Relaxed structures from a DFT study of SiH2Cl adsorbed on Ni-terminated δ-Ni2Si(100) (axes b < a < c) precovered with 13.4 Si per nm²

They can include metastable forms and reference structures, such as a clean host or a free molecule. Learned potentials proposed many of the starting structures, and made any amorphous part.

A slab (ClH2Ni48Si39), relaxed in rev-vdW-DF2 with the first 32 atoms held:
90
Lattice="10.2355 0 0 -0.551 10.2207 0 0 0 25" pbc="T T F"
Ni 0.311 1.679 6
Ni 7.85 4.234 6
Ni 5.154 6.789 6
Ni 2.457 9.344 6
Ni 4.737 0.949 6.646
Ni 2.041 3.504 6.646
Ni 9.58 6.059 6.646
Ni 6.883 8.614 6.646
Si 9.008 0.055 6.872
Si 6.311 2.61 6.872
Si 3.615 5.165 6.872
Si 0.918 7.72 6.872
Si 2.542 1.332 7.232
Si -0.155 3.887 7.232
Si 7.384 6.443 7.232
Si 4.687 8.998 7.232
Ni 8.507 2.226 7.459
Ni 5.81 4.782 7.459
Ni 3.114 7.337 7.459
Ni 0.417 9.892 7.459
Ni 6.777 0.401 8.104
Ni 4.081 2.956 8.104
Ni 1.384 5.511 8.104
Ni 8.923 8.067 8.104
Ni 0.762 2.154 8.508
Ni 8.3 4.709 8.508
Ni 5.604 7.264 8.508
Ni 2.907 9.819 8.508
Ni 9.268 0.329 9.154
Ni 6.571 2.884 9.154
Ni 3.874 5.439 9.154
Ni 1.178 7.994 9.154
Si 5.001 1.226 9.315
Si 2.302 3.783 9.291
Si 9.847 6.337 9.307
Si 7.142 8.894 9.294
Si 8.777 2.486 9.733
Si 6.051 5.074 9.713
Si 3.37 7.62 9.697
Si 0.693 10.164 9.687
Ni 2.804 1.604 9.917
Ni 0.106 4.167 9.909
Ni 7.651 6.728 9.886
Ni 4.934 9.265 9.93
Ni 7.242 0.855 10.589
Ni 4.523 3.485 10.64
Ni 1.901 6.013 10.648
Ni 9.425 8.602 10.681
Ni 7.789 4.21 11.003
Ni 0.267 1.524 11.129
Ni 5.001 6.706 11.152
Ni 2.339 9.221 11.196
Ni 2.005 3.476 11.548
Ni 4.661 0.915 11.591
Ni 9.5 6.022 11.565
Ni 6.872 8.543 11.556
Si 6.228 2.524 11.898
Si 0.843 7.618 11.983
Si 8.377 10.186 12.045
Si 2.453 1.283 12.145
Si 10.02 3.817 12.143
Si 3.537 5.082 12.116
Si 7.275 6.353 12.096
Si 4.654 8.929 12.172
Ni 8.432 2.242 12.418
Ni 5.835 4.677 12.575
Ni 3.125 7.309 12.837
Ni 0.353 9.888 12.848
Ni 6.728 0.302 13.034
Ni 1.248 5.43 13.044
Ni 3.914 2.884 13.227
Ni 8.757 7.833 13.208
Si 2.446 9.363 13.719
Si 0.077 1.601 13.814
Si 5.062 6.564 13.861
Si 1.799 3.33 14.037
Si 7.551 3.916 14.044
Si 4.665 0.874 14.096
Si 9.302 5.689 14.052
Si 6.692 8.412 14.056
Si 8.077 1.652 14.687
Si 1.82 7.015 14.694
Si 0.043 8.594 14.733
Si 5.134 4.258 14.798
Si 6.503 0.046 15.472
Si 0.927 5.02 15.526
Si -0.135 9.566 16.868
Cl 1.835 0.881 16.972
H 8.771 10.162 17.185
H 0.234 8.57 17.918

A slab (ClH2Ni48Si39), relaxed in rev-vdW-DF2 with the first 32 atoms held:
90
Lattice="10.2355 0 0 -0.551 10.2207 0 0 0 25" pbc="T T F"
Ni 0.311 1.679 6
Ni 7.85 4.234 6
Ni 5.154 6.789 6
Ni 2.457 9.344 6
Ni 4.737 0.949 6.646
Ni 2.041 3.504 6.646
Ni 9.58 6.059 6.646
Ni 6.883 8.614 6.646
Si 9.008 0.055 6.872
Si 6.311 2.61 6.872
Si 3.615 5.165 6.872
Si 0.918 7.72 6.872
Si 2.542 1.332 7.232
Si -0.155 3.887 7.232
Si 7.384 6.443 7.232
Si 4.687 8.998 7.232
Ni 8.507 2.226 7.459
Ni 5.81 4.782 7.459
Ni 3.114 7.337 7.459
Ni 0.417 9.892 7.459
Ni 6.777 0.401 8.104
Ni 4.081 2.956 8.104
Ni 1.384 5.511 8.104
Ni 8.923 8.067 8.104
Ni 0.762 2.154 8.508
Ni 8.3 4.709 8.508
Ni 5.604 7.264 8.508
Ni 2.907 9.819 8.508
Ni 9.268 0.329 9.154
Ni 6.571 2.884 9.154
Ni 3.874 5.439 9.154
Ni 1.178 7.994 9.154
Si 5.002 1.226 9.315
Si 2.302 3.784 9.293
Si 9.847 6.337 9.306
Si 7.141 8.894 9.294
Si 8.776 2.487 9.731
Si 6.05 5.074 9.714
Si 3.371 7.619 9.695
Si 0.694 10.163 9.69
Ni 2.805 1.606 9.915
Ni 0.107 4.166 9.911
Ni 7.65 6.728 9.886
Ni 4.932 9.264 9.933
Ni 7.241 0.857 10.588
Ni 4.523 3.488 10.642
Ni 1.904 6.013 10.651
Ni 9.424 8.598 10.675
Ni 7.79 4.21 11.004
Ni 0.268 1.533 11.121
Ni 4.999 6.706 11.154
Ni 2.349 9.219 11.193
Ni 4.664 0.916 11.593
Ni 2.005 3.48 11.552
Ni 9.501 6.025 11.563
Ni 6.872 8.542 11.555
Si 6.23 2.525 11.898
Si 0.845 7.621 11.981
Si 8.378 10.186 12.034
Si 2.458 1.288 12.14
Si 10.018 3.821 12.146
Si 3.539 5.084 12.125
Si 7.277 6.355 12.099
Si 4.655 8.928 12.177
Ni 8.434 2.24 12.419
Ni 5.839 4.678 12.577
Ni 0.356 9.893 12.82
Ni 3.125 7.31 12.85
Ni 6.731 0.299 13.036
Ni 1.244 5.438 13.048
Ni 3.917 2.887 13.229
Ni 8.766 7.837 13.208
Si 2.442 9.365 13.716
Si 0.078 1.602 13.796
Si 5.067 6.565 13.865
Si 1.799 3.338 14.038
Si 7.555 3.911 14.046
Si 4.668 0.875 14.095
Si 9.299 5.689 14.054
Si 6.7 8.41 14.057
Si 8.082 1.644 14.689
Si 1.803 7.026 14.703
Si 0.048 8.63 14.731
Si 5.14 4.26 14.8
Si 6.507 0.039 15.472
Si 0.923 5.027 15.532
H 0.981 0.907 16.719
Si -0.096 9.731 16.806
H 8.765 9.741 17.385
Cl 1.146 8.693 18.118

A slab (ClH2Ni48Si39), relaxed in rev-vdW-DF2 with the first 32 atoms held:
90
Lattice="10.2355 0 0 -0.551 10.2207 0 0 0 25" pbc="T T F"
Ni 0.311 1.679 6
Ni 7.85 4.234 6
Ni 5.154 6.789 6
Ni 2.457 9.344 6
Ni 4.737 0.949 6.646
Ni 2.041 3.504 6.646
Ni 9.58 6.059 6.646
Ni 6.883 8.614 6.646
Si 9.008 0.055 6.872
Si 6.311 2.61 6.872
Si 3.615 5.165 6.872
Si 0.918 7.72 6.872
Si 2.542 1.332 7.232
Si -0.155 3.887 7.232
Si 7.384 6.443 7.232
Si 4.687 8.998 7.232
Ni 8.507 2.226 7.459
Ni 5.81 4.782 7.459
Ni 3.114 7.337 7.459
Ni 0.417 9.892 7.459
Ni 6.777 0.401 8.104
Ni 4.081 2.956 8.104
Ni 1.384 5.511 8.104
Ni 8.923 8.067 8.104
Ni 0.762 2.154 8.508
Ni 8.3 4.709 8.508
Ni 5.604 7.264 8.508
Ni 2.907 9.819 8.508
Ni 9.268 0.329 9.154
Ni 6.571 2.884 9.154
Ni 3.874 5.439 9.154
Ni 1.178 7.994 9.154
Si 5.005 1.227 9.307
Si 2.3 3.784 9.294
Si 9.843 6.336 9.315
Si 7.144 8.893 9.291
Si 8.763 2.51 9.697
Si 6.086 5.053 9.687
Si 3.384 7.596 9.733
Si 0.658 10.184 9.713
Ni 2.809 1.618 9.886
Ni 0.091 4.155 9.93
Ni 7.646 6.715 9.918
Ni 4.949 9.277 9.909
Ni 7.293 0.902 10.648
Ni 1.849 5.965 10.589
Ni 9.365 8.595 10.64
Ni 4.583 3.492 10.681
Ni 2.396 9.32 11.004
Ni 5.108 6.633 11.129
Ni 0.158 1.596 11.152
Ni 7.733 4.111 11.196
Ni 6.847 8.586 11.548
Ni 4.658 0.911 11.565
Ni 2.03 3.432 11.556
Ni 9.503 6.025 11.591
Si 0.835 7.634 11.898
Si 6.236 2.508 11.983
Si 3.535 5.075 12.047
Si 2.433 1.242 12.096
Si 7.295 6.393 12.145
Si 4.626 8.926 12.143
Si 8.38 10.192 12.116
Si -0.189 3.819 12.172
Ni 3.039 7.352 12.418
Ni 0.442 9.787 12.576
Ni 8.518 2.199 12.837
Ni 5.745 4.777 12.848
Ni 6.641 0.319 13.044
Ni 1.335 5.412 13.034
Ni 3.915 2.723 13.207
Ni 8.756 7.994 13.226
Si 7.838 4.252 13.721
Si 4.919 6.711 13.815
Si 0.22 1.454 13.861
Si 6.641 8.439 14.037
Si 2.158 9.027 14.044
Si 4.46 0.579 14.052
Si 1.849 3.302 14.057
Si 9.507 5.984 14.095
Si 7.213 1.904 14.694
Si 5.436 3.481 14.733
Si 2.682 6.763 14.688
Si -0.259 9.368 14.798
Si 1.109 5.157 15.471
Si 5.77 10.129 15.525
Si 5.247 4.448 16.869
Cl 6.648 6 16.976
H 3.91 5.028 17.184
H 5.626 3.457 17.919

A slab (Ni48Si38), relaxed in rev-vdW-DF2 with the first 32 atoms held:
86
Lattice="10.2355 0 0 -0.551 10.2207 0 0 0 25" pbc="T T F"
Ni 0.311 1.679 6
Ni 7.85 4.234 6
Ni 5.154 6.789 6
Ni 2.457 9.344 6
Ni 4.737 0.949 6.646
Ni 2.041 3.504 6.646
Ni 9.58 6.059 6.646
Ni 6.883 8.614 6.646
Si 9.008 0.055 6.872
Si 6.311 2.61 6.872
Si 3.615 5.165 6.872
Si 0.918 7.72 6.872
Si 2.542 1.332 7.232
Si -0.155 3.887 7.232
Si 7.384 6.443 7.232
Si 4.687 8.998 7.232
Ni 8.507 2.226 7.459
Ni 5.81 4.782 7.459
Ni 3.114 7.337 7.459
Ni 0.417 9.892 7.459
Ni 6.777 0.401 8.104
Ni 4.081 2.956 8.104
Ni 1.384 5.511 8.104
Ni 8.923 8.067 8.104
Ni 0.762 2.154 8.508
Ni 8.3 4.709 8.508
Ni 5.604 7.264 8.508
Ni 2.907 9.819 8.508
Ni 9.268 0.329 9.154
Ni 6.571 2.884 9.154
Ni 3.874 5.439 9.154
Ni 1.178 7.994 9.154
Si 5.007 1.228 9.312
Si 2.3 3.784 9.292
Si 9.844 6.335 9.316
Si 7.145 8.897 9.294
Si 8.762 2.506 9.7
Si 6.086 5.049 9.698
Si 3.384 7.598 9.729
Si 0.66 10.18 9.713
Ni 2.807 1.618 9.886
Ni 0.09 4.153 9.93
Ni 7.645 6.717 9.911
Ni 4.953 9.275 9.911
Ni 1.851 5.97 10.591
Ni 9.369 8.589 10.638
Ni 7.273 0.937 10.67
Ni 4.593 3.475 10.674
Ni 2.4 9.316 11.003
Ni 0.182 1.596 11.133
Ni 5.11 6.655 11.115
Ni 7.733 4.091 11.191
Ni 2.026 3.436 11.548
Ni 6.852 8.592 11.55
Ni 4.669 0.903 11.561
Ni 9.502 6.022 11.592
Si 0.839 7.63 11.908
Si 3.541 5.072 12.037
Si 2.448 1.249 12.099
Si 6.205 2.527 12.095
Si 7.296 6.399 12.134
Si 8.389 10.195 12.103
Si -0.191 3.815 12.175
Si 4.628 8.931 12.151
Ni 3.048 7.347 12.428
Ni 0.45 9.789 12.565
Ni 8.534 2.181 12.818
Ni 5.745 4.804 12.81
Ni 6.654 0.308 13.048
Ni 1.338 5.41 13.034
Ni 3.942 2.74 13.19
Ni 8.757 7.989 13.231
Si 7.823 4.237 13.703
Si 0.223 1.454 13.857
Si 4.92 6.693 13.854
Si 2.168 9.034 14.04
Si 4.46 0.601 14.063
Si 1.868 3.293 14.052
Si 9.505 5.968 14.091
Si 6.643 8.454 14.055
Si 7.119 2 14.651
Si 2.677 6.765 14.695
Si -0.25 9.371 14.786
Si 5.317 3.689 14.874
Si 1.116 5.145 15.465
Si 5.777 10.195 15.529
